Task: estimate the DFT-PBEsol result for NiPtCoCu<sub>3</sub> [P4mm].
Answer: net magnetization 0.36 μB per atom

Q: What does DFT-PBEsol give for Al<sub>9</sub>CoRuTa [R3]?
A: The crystal density is 5.471 g/cm3, the average distance from each atom to its closest neighbor is 2.596 Å, the lattice constant a is 4.896 Å, the c lattice constant is 25.61 Å and the average distance from the Ta site to its 12 nearest neighbors is 2.800 Å.

Q: What does DFT-PBEsol give for Heusler GaMnCo<sub>2</sub> (biaxial ε<sub>∥</sub> = +3.6%, (001) plane)?
A: The crystal density is 8.727 g/cm3, the average distance from each atom to its closest neighbor is 2.469 Å, the d<sub>min</sub>(Mn–first shell) is 2.469 Å, the maximum first-shell Mn–neighbour separation r<sub>max</sub> is 2.469 Å and the (001) out-of-plane strain is -3.945 %.

Task: estimate the DFT-PBEsol result for PbSnMo<sub>6</sub> [Pm-3] (biaxial ε<sub>∥</sub> = +0.75%, (001) plane).
Answer: near-Fermi-level density of states (DOS, window half-width ≈ 0.2 eV) 0.592 states/eV per atom, E<sub>strain</sub> 2.453 meV/atom and mean in-plane stress σ<sub>∥</sub> (positive = tensile) 3.220 GPa